First-principles data

ottemannite Sn2S3, +2.25% [010]/[001] shear strain
functional: DFT (PBE)
theoretical direct gap Eg,dir: 0.521 eV

orthorhombic KYSn2O6 in Amm2, under 7.5 GPa pressure
functional: DFT-LDA
harmonic mean of the directional hole effective masses: 1.594 m_0

monoclinic SnSiO4 in C2, (010) in-plane biaxial strain of +3%, no out-of-plane cell relaxation
functional: DFT-LDA
mean distance to the closest neighbouring atom: 1.691 Å
minimum first-shell distance around Sn: 1.905 Å
longest center-to-vertex distance in the Sn coordination polyhedron: 1.931 Å

rhombohedral CdZnSn2O6 in R3, (10-10) biaxial strain, ε = -0.75%
functional: DFT-LDA
cell volume per atom: 11.7 Å3/atom

tetragonal Ca2TiSiO6 in P4/mmm, -2.25% [001] uniaxial strain
functional: MACE-MPA-0 (machine-learned potential)
elastic strain energy: 4.629 meV atom⁻¹
σ_uniaxial (tensile > 0): -6.433 GPa

orthorhombic Fe2PtNi in Pmmm, (010) biaxial strain, ε = +3%
functional: DFT-LDA
magnetic moment: 1.64 μ_B/atom

Si2GeC in P-4m2, +1.6% uniaxial strain along [110], other dimensions held
functional: GFN1-xTB (tight binding)
average DOS within approximately ±0.2 eV of the Fermi level: 0.095 states/eV per atom
elastic strain energy: 2.373 meV atom⁻¹
σ_uniaxial (tensile > 0): 3.002 GPa

orthorhombic Ta2Nb2AsP3 in Pmm2
functional: r2SCAN+rVV10
remark: doubtful: the k-mesh, or the interpolation on it, may be too coarse
average DOS within approximately ±0.2 eV of the Fermi level: 0.105 states/eV per atom

tetragonal Cs2CaH2Cl2 in P4/mmm
functional: SevenNet-l3i5+D3(BJ) (machine-learned potential)
heat of formation: -1.36 eV per atom

matlockite-type BaFI in P4/nmm, -1.5% [110] uniaxial strain
functional: DFT (PBE)
average electron effective mass: 0.53 m_0

hexagonal In2GaAlO6 in P-6m2
functional: PBE0@PBE
theoretical direct gap Eg,dir: 4.488 eV

rhombohedral Sn3GeO8 in R-3
functional: r2SCAN meta-GGA
remark: doubtful: it includes the strain energy of another functional's geometry
heat of formation: -1.75 eV per atom

tetragonal Sr2TaSnO6 in P4/mmm, under 10 GPa pressure
functional: PET-OMat-S (machine-learned potential)
cell volume per atom: 13.1 Å3/atom

α-CdSO4 in Pmn21, (100) in-plane biaxial strain of +3%, no out-of-plane cell relaxation
functional: DFT (PBE)
theoretical direct gap Eg,dir: 2.918 eV

orthorhombic Fe3Rh4In in Pmmm
functional: MACE-MPA-0 (machine-learned potential)
compression modulus: 190 GPa

monoclinic TaVO5 in P2/m, in the unit cell of TaNbO5
functional: MS2
remark: doubtful: the gap is so narrow that the bands may be inverted
average electron effective mass: 0.75 m_0

Fe2Co3Ag3 in P4mm, -1.2% uniaxial strain along [100]
functional: DFT (PBE)
theoretical VBM–CBM gap: 0.00 eV

hexagonal Na3Cl2I in P-6m2
functional: MACE-MPA-0+D3(BJ) (machine-learned potential)
lowest q = 0 optical phonon frequency ν_opt (minus sign if imaginary): 50.84 cm⁻¹

Mg5ZnO6 in C2/m, +1.5% shear strain between [001] and [010]
functional: DFT (PBEsol)
average electron effective mass: 0.33 m_0

orthorhombic VZrTi2Si8 in Amm2
functional: r2SCAN+SOC
average DOS within approximately ±0.4 eV of the Fermi level: 0.348 states/eV per atom

hexagonal VAs2 in P6222
functional: MACE-MPA-0 (machine-learned potential)
heat of formation: -0.08 eV per atom

tetragonal In3GaTe4 in I422
functional: DFT-LDA
unit-cell parameter a: 8.080 Å
unit cell dimension c: 6.937 Å
calculated density: 6.780 g/cm³
mean distance to the closest neighbouring atom: 2.957 Å
minimum first-shell distance around Te: 2.808 Å
longest center-to-vertex distance in the Te coordination polyhedron: 2.808 Å

hexagonal WReS4 in P-6m2, under 2 GPa pressure
functional: DFT (PBEsol)
average DOS within approximately ±0.2 eV of the Fermi level: 0.560 states/eV per atom

monoclinic In4GaAl3N8 in Cm
functional: PET-MAD-S 1.6 (machine-learned potential)
heat of formation: -0.68 eV per atom